Calculated properties

Formula	System	Theory	Remark	Initial-state average ICOHP of the back bonds to Zn left unbroken, for surface O that gains 1 added H neighbors [eV]	avg. ICOHP (O–Zn back bonds, intact), after modification, surface O bound to 1 added H [eV]
hydroxylated wurtzite ZnO(0001) with 5.6 bridging OH per nm², after adsorbing 3.7 HF per nm²	1.08 nm² cell	r2SCAN+rVV10	a rebuilt layer, which a real surface needn't reach; from a provisional projection; the polar slab has an unscreened field	-1.42	-1.72